DFT results

Calculations on GdLu₃O₆ [R3] with HSE yield a calculated minimum direct band gap of 5.75 eV and a calculated SOC-corrected band gap of 5.59 eV. With GGA-PBEsol, we obtain for Sr₂AgSc₂Ge₂VO₁₂ [I4₁/acd] an atomic volume of 12.9 Å³ per atom. With ensemble Monte Carlo (on r²SCAN's valleys corrected by HSE06, with an input set by hand), we obtain for LiCuIn2Te4 [I-4] (bands: hse06, direction: fastest, kelvin: 300, field: 100, length: 50, height: 0.5) (remark: with an input chosen by hand) an electron peak velocity v_peak of 1.22 10⁷ cm/s, an electric field to reach 90% of the maximum electron drift velocity of 10 kV/cm, an electric field at peak electron drift velocity of 14 kV/cm, a percentage fall in electron velocity from its maximum on doubling the field of 25 %, an electron drift velocity vd at E = 100 kV/cm of 0.49 10⁷ cm/s and an average electron energy at 100 kV/cm of 0.689 eV. With a photodiode's simulation (drift-diffusion, with HSE06's gap and AMSET on r²SCAN's bands), we obtain for In₃PS₃ [C222₁] (wavelength: 355, thickness: 2000, diameter: 50, bias: 3, gap: HSE06, bands: semilocal) a photodetector bandwidth of 6.41 GHz, a photodiode quantum efficiency (QE) at 355 nm of 100 %, an efficiency-bandwidth product of 6.41 GHz and a saturation photocurrent density of 306.0 A/cm². Calculations on ZnAl₄As₄Se [R3m] (temperature: 300) with HSE yield a lattice thermal conductivity along the c axis at 300 K (BTE, HSE06) of 15.40 W/(m·K). Calculations on Sr₂Sn₂V₄WMoO₂₂ [P1] with r²SCAN, static, by perturbation theory yield a largest static nonlinear optical coefficient d for parallel polarisations of 8.50 pm/V and a static powder d_eff of 5.81 pm/V. With HSE, we obtain for Li2Cu4TaVS8 [P-42m] an atomic volume of 22.9 Å³ per atom. With r²SCAN, we obtain for Sc2Mg6N [P-3m1] a net magnetization of 0.00 Bohr magnetons per atom. With r²SCAN, we obtain for calcite-type GaBO₃ a D_calc of 4.96 g/cc, an energy above the lowest-energy combination of other phases of -29 meV/atom and a cohesive energy of 5.82 eV per atom. Calculations on SrNb₂O₄ [Pbcm] with r²SCAN yield a κ_lat along the a axis at 300 K from the phonon Boltzmann equation in r2SCAN of 28.88 W/(m·K), a BTE-calculated b-direction phonon thermal conductivity κph at 300 K in r2SCAN of 8.75 W/(m·K), a lattice thermal conductivity κL in the c direction at 300 K from the phonon BTE with the r2SCAN functional of 25.36 W/(m·K), a phonon mean free path at which the normalized cumulative κL reaches 0.5 (BTE with r2SCAN, T = 300 K) of 35.0 nm, an isotope-pure κph at T = 300 K, averaged over directions (BTE, r2SCAN) of 21.36 W/(m·K) and a four-phonon scattering rate of heat-carrying phonons normalized to their total rate at 300 K (Boltzmann equation, r2SCAN functional) of 3.0 %. With r²SCAN+rVV10, we obtain for a Cs₄Ba₃Bi(CO₃)₄SeF₃(001) slab [Pmm2] (remark: may be polar) a surface energy per unit area of 0.46 J/m^2. With Boltzmann equation in PET-MAD, on a structure that the potential relaxed and DFT didn't, we obtain for Na₄Tl₄Al₆Si₆O₂₄ClF [P23] (temperature: 300) a mean lattice thermal conductivity κL at 300 K (BTE, machine learning potential) of 0.98 W/(m·K), a κph at 300 K along the most thermally conductive direction, from the BTE using a machine learning potential (MLP) of 0.98 W/(m·K), a smallest eigenvalue of κ_lat (ML potential, phonon BTE, T = 300 K) of 0.98 W/(m·K), a ratio of κL along the most conductive direction to that along the least conductive at 300 K (Boltzmann transport, ML interatomic potential) of 1.00, an orientation-averaged phonon thermal conductivity at 300 K excluding phonon-isotope scattering (BTE with MLIP force constants) of 0.98 W/(m·K) and a mode-averaged relative phonon linewidth ⟨Γ/ω⟩ (MLFF + BTE, 300 K) of 6.92 %. Calculations on AgNiCoO₄ [P2/c] with HSE yield a calculated energy band gap of 1.88 eV. With r²SCAN+rVV10, we obtain for Ra7BaPd2Te2 [P-3m1] an atomic volume of 52.5 Å³ per atom. With HSE, we obtain for Ba4ZrTi2SnO12 [P63mc] an atomic volume of 13.9 Å³ per atom. Calculations on the (10-12) surface of La5Ge3N [P63/mcm] with r²SCAN yield a surface energy per unit area of 0.86 J/m^2.